Calculated properties

| crystal | space group | system | functional | remark | result |
|---|---|---|---|---|---|
| Co2Ge (100) surface | Pnma | film 9.9 angstroms in thickness | DFT-PBEsol | - | surface energy per unit area 2.03 J m-2 |
| S | P2_12_12_1 | neutral vacancy (v_S) (site 2 of 4), 32-atom supercell | r2SCAN+D3(BJ) | - | avg. 1NN radial relaxation around the defect (+ outward, − inward) -0.700 Å; displacement d_max of the most displaced host atom 1.085 Å |
| NiPt9Sc2 | P4/mmm | substitutional Au impurity at the Pt site (Au_Pt) (site 1 of 4), sublattice concentration 1/18 | DFT-r2SCAN | doubtful | total magnetic moment per cell 3.543 μB; largest on-site spin moment 1.028 μB |
| BaCu2Sb2Se6 | P-1 | - | PET-OMat-S (machine-learned potential) | - | B0 14 GPa |